Computed values

An O atom (bonded to 1 In and 2 Ga; 3.50 Å from the defect) at an O vacancy holding two H (charge 0; as two H on metals; the missing O was bonded to 2 In and 1 Zn; nearest metals In at 2.0 Å, In at 2.1 Å, Zn at 2.2 Å, Ga at 2.9 Å and Zn at 3.3 Å) in amorphous InGaZnO<sub>4</sub> quenched at 3 K/ps was studied in r²SCAN (remark: such values missed their lab check; a learned potential made the glass), where its electric quadrupole coupling constant C_Q of the O-17 nucleus equals 5.06 MHz and its asymmetry η<sub>Q</sub> of the quadrupole coupling tensor equals 0.85.